{"formula": "polar orthorhombic (Pca21) HfO2 with Er on 18.8% of the cation sites and compensating vacancies on 4.69% of the O sites", "case": "fully relaxed Hf26Er6O61 supercell, one special quasi-random structure", "xc": "r2SCAN+rVV10", "remark": "the polar phase is strongly distorted", "CN_eff(Er)": 7.0, "mean bond length around Er [Å]": 2.292, "CN_eff(Hf)": 6.5, "mean bond length around Hf [Å]": 2.126, "CN_eff(O)": 3.4, "mean bond length around O [Å]": 2.148}